- rock-salt zinc monoxide, [001] axis strained by +1%, remaining dimensions unchanged: LDA elastic strain energy 0.796 meV/atom, uniaxial normal stress (compression negative) 2.676 GPa
- ZnHfO3 (R3c, No. 161), uniaxial [1-100] strain of +1.5%: CHGNet 0.3.0 (machine-learned potential) elastic strain energy 1.511 meV/atom, uniaxial normal stress (compression negative) 2.770 GPa
- 2H-SiC (P63mc), +2.4% biaxial strain in the (11-20) plane, other dimensions held: GFN1-xTB (tight binding) elastic strain energy 19.77 meV/atom, half-trace of the in-plane stress tensor (compression negative) 11.11 GPa
- In3GaAs4 (P-4m2), +1.5% biaxial strain in the (110) plane: LC-ωPBE elastic strain energy 3.962 meV/atom, half-trace of the in-plane stress tensor (compression negative) 1.636 GPa
- hexagonal tungsten monocarbide (P-6m2, No. 187), -1.5% biaxial strain parallel to (11-20): PET-MAD-S 1.6 (machine-learned potential) elastic strain energy 11.95 meV/atom, half-trace of the in-plane stress tensor (compression negative) -12.14 GPa
- L12 TiPt3 (Pm-3m), +1% uniaxial strain along [111]: PET-OMat-S (machine-learned potential) elastic strain energy 1.547 meV/atom, uniaxial normal stress (compression negative) 3.203 GPa
- HfZrGe2O8 (I-4m2), +3% biaxial strain in the (100) plane, other dimensions held: PET-OMat-S (machine-learned potential) elastic strain energy 31.35 meV/atom, half-trace of the in-plane stress tensor (compression negative) 12.95 GPa
- CdZn2Te3 (Cc, No. 9), +1.5% biaxial strain parallel to (001), zero out-of-plane strain: SevenNet-l3i5+D3(BJ) (machine-learned potential) elastic strain energy 4.483 meV/atom, half-trace of the in-plane stress tensor (compression negative) 1.529 GPa